Calculated properties

ZnCdP₄ (Pc, #7), shear strain of +1.5% between the [010] and [001] directions by HISS -> calculated band gap 2.42 eV